Br-covered Si(001)-2×1, neutral Te atom on Si's site, 2.36 nm² cell by r2SCAN+rVV10 (remark: this method missed its lab check) -> segregation energy, layer 9 → top layer, referenced to ½ Br₂ for the Br released from that site, negative if favourable -0.41 eV